DFT results

Q: What does HSE06 on r2SCAN geometries give for an O atom (bonded to 1 In, 1 Ga and 1 Zn; 3.34 Å from the defect) at interstitial H (charge +1; as a hydroxyl; nearest metals Ga at 2.3 Å, Ga at 2.6 Å, In at 2.8 Å, In at 3.1 Å and In at 3.1 Å) in a-InGaZnO4 (cooling rate 3 K/ps) (remark: such values missed their lab check; a learned potential made the glass)?
A: The ¹⁷O C_Q is 5.80 MHz.